Calculated properties

SCAN run on In2GaPSb2 (space group Imm2), (010) surface, 6.7 Å film finished: vacuum work function = 4.71 eV